First-principles data

| formula | space group | theory | result |
|---|---|---|---|
| monoclinic Co₂Ni₃Rh | C2/m | r²SCAN | Bader volume averaged over Co sites 10.4 Å^3; Bader volume averaged over Ni sites 10.8 Å^3; Bader volume averaged over Rh sites 14.3 Å^3 |
| Pt12Ga3Sb | P4/mmm | r²SCAN | interband imaginary permittivity ε″ at 0.5 eV 24; interband imaginary permittivity ε″ at 0.75 eV 17; interband imaginary permittivity ε″ at 1 eV 21; interband imaginary permittivity ε″ at 1.25 eV 29; interband imaginary permittivity ε″ at 1.5 eV 35; interband imaginary permittivity ε″ at 2 eV 40 |